Formula; Space group; System; Method; Mean separation between nearest-neighbor indium atoms [angstrom]; Mean nearest-neighbor In–Ga bond distance [angstrom]; Mean nearest-neighbor In–Te bond distance [angstrom]; Mean nearest-neighbor Ga–Te bond distance [angstrom]
In6.25Ga0.75Te10; No. 155; configurationally random alloy; r²SCAN+rVV10; 2.76; 2.65; 2.82; 2.66